{"formula": "BaCu₃O₄", "sg": "Pm3̄n", "xc": "BEEF-vdW", "reflectance at 589 nm [%]": 30.73, "refractive index at 589 nm": 1.811, "extinction coefficient at 589 nm": 1.599, "refractive index at 193 nm": 1.242, "extinction coefficient at 193 nm": 0.939}